Compound & Symmetry & Theory & Result \\
\hline
ScTaRu2 & P4/mmm & r2SCAN & unscreened plasma energy of free electrons 4.43 eV; least unscreened plasma energy over polarisations 4.30 eV; lowest plasmon 13.67 eV; sunlight absorbed by an opaque piece 46 %; daylight through a 10 nm film 15 %; width of hyperbolic range 0.00 eV \\
Ba$_2$SrAg$_3$ intermetallic & P4/mmm & r2SCAN & calculated band gap 0.0 eV \\
Nb$_3$PoCl$_7$ & P6$_3$mc & r2SCAN+rVV10 & mean Bader charge (Nb) 1.52 e; mean Bader charge (Po) -0.21 e; mean Bader charge (Cl) -0.62 e \\
Ba$_2$YPuO$_6$ (barium yttrium plutonium oxide) & I4/m & r2SCAN+U & volume 16 Å³/atom \\